Simulation summary

formula; space group; case; method; incompressibility [GPa]
AlGaCO; P3m1; 3 + 3 superlattice; MACE-MPA-0 (machine-learned potential); 126
CaPbSn₂F₄I₄; P4mm; 1 + 1 superlattice; DFT (LDA); 32
SnPbSSe; P3m1; 1 + 1 superlattice; PET-MAD-S 1.6 (machine-learned potential); 24
Pt₃PdSi₂Ge₂; P1; 2 + 2 superlattice; PET-OMat-S (machine-learned potential); 146
ordered Ta₀.₅Nb₀.₅W₂; Cmmm; 1 + 1 superlattice; MACE-MPA-0 (machine-learned potential); 320
Pb₃CdTe₂Se₂; P2₁/m; 2 + 2 superlattice; GFN1-xTB (tight binding); 72
La4BiSbO4; P4/nmm; 2 + 2 superlattice; MACE-MPA-0 (machine-learned potential); 70
ordered Zr₀.₅Ti₀.₅TaW; Pmna; 2 + 2 superlattice; PET-OMAD-S (machine-learned potential); 184
MgFeS₂O₈; C2/m; 1 + 1 superlattice; MACE-MPA-0 (machine-learned potential); 64
HfZrCN; P3m1; 2 + 2 superlattice; PET-MAD-S 1.6 (machine-learned potential); 211
ordered BeI₀.₅Br₁.₅; Cm; -; PET-OMat-S+D3(BJ) (machine-learned potential); 10
Al₂B₂N₂AsP; P3m1; 1 + 1 superlattice; DFT-PBE; 154
ordered Cs₀.₅Rb₀.₅CaYTe₃; C2/m; 2 + 2 superlattice; MACE-MPA-0 (machine-learned potential); 16
Mo₂Co₃Pt₃; P4̄m2; -; EAM (force field); 209
Ca3La3Pb2; R-3m; 1 + 1 superlattice; PET-MAD-S 1.6 (machine-learned potential); 36
ordered LaAl₀.₅Ga₀.₅O₃; P4/mmm; 1 + 1 superlattice; SevenNet-l3i5 (machine-learned potential); 186
ordered Hf₀.₅Zr₀.₅Sn₀.₅Si₀.₅O₄; Pmm2; 2 + 2 superlattice; MACE-MPA-0 (machine-learned potential); 195
Mn₆ZnHgCN; P4/mmm; 2 + 2 superlattice; MACE-MPA-0 (machine-learned potential); 130
Ti2CuRuNi2Al2; P4mm; 1 + 1 superlattice; PET-OMat-S (machine-learned potential); 156
Zn4S2TeSe; P-4m2; 1 + 1 superlattice; Stillinger-Weber (force field); 90
Ga₆P₅As; Cm; -; GFN1-xTB (tight binding); 67
NaAlS₂; P3m1; -; SevenNet-l3i5 (machine-learned potential); 32
ordered Pb₂CSi₀.₅Ge₀.₅; Pm; 1 + 1 superlattice; PET-MAD-S 1.6 (machine-learned potential); 55
CoPdPtNi2; Pc; 2 + 2 superlattice; PET-OMat-S (machine-learned potential); 196